Simulation summary

compound & case & theory & remark & result \\
\hline
TiBr$_4$ adsorbed on the CH$_3$-precovered Al-terminated Al$_3$Ti(110) surface (7.1 CH$_3$/nm²) & simulation cell of 1.4 nm² in the surface plane & rev-vdW-DF2 & an adsorbed state may be short-lived; the layer has a lower arrangement that the search missed; the search may have missed a lower arrangement of the layer; the layer is metastable & adsorption-induced work function change 0.15 eV; highest adsorbate normal-mode frequency (harmonic approximation) 383 cm^-1 \\
AlH(CH$_3$)/θ-CuAl$_2$(001) (Al termination, Cl precoverage 9.6 nm⁻²) & simulation cell of 1.46 nm² in the surface plane & rev-vdW-DF2 & the surface itself rearranges; an adsorbed state may be short-lived; the layer has a lower arrangement that the search missed; may include a further rebuilding of the surface & adsorption-induced work function change -0.23 eV; highest adsorbate normal-mode frequency (harmonic approximation) 3034 cm^-1 \\
Si2H6 adsorbed on bare Al(111) & coverage 0.91 per nm², intact & r2SCAN+rVV10 & - & work function change upon adsorption -0.11 eV \\